Simulation summary

1. m-hafnium oxide, complex formed by a Si atom occupying a Hf lattice site and a Si atom occupying a Hf lattice site (SiHf–SiHf), C1-symmetric defect with net charge 0: HSE06 at r2SCAN's lattice mean Si–O distance over 3 neighbors of the defect Si with the shorter nearest-O distance 1.657 Å, mean bond length d_Si–O over 3 bonds of the defect Si whose shortest bond to O is the longer of the two 1.744 Å